First-principles data

Q: What does r2SCAN+rVV10 give for layered hexagonal GaN with Ge donors on 6.25% of the cation sublattice and compensating metal-site vacancies on 2.08% of it, flat layers imposed (0 GPa, Ga₄₄Ge₃N₄₈ quasirandom supercell, single configuration)?
A: The volume per cation site is 22.13 Å³ and the c/a ratio is 1.432.